Computed values

SnPtS4 (P-3m1) by PET-OMat-S+D3(BJ) (machine-learned potential) => shear modulus (Hill average) 29.60 GPa, Young's modulus (Hill average) 72.73 GPa, elastic constant C11 159.0 GPa, elastic constant C12 47.29 GPa, elastic constant C13 24.03 GPa, elastic constant C33 29.89 GPa
VRu3 (Pm-3m) by rSCAN => density of states within about 0.2 eV of the Fermi level 1.095 states/eV per atom, mean Fermi velocity 4.524 10⁵ m/s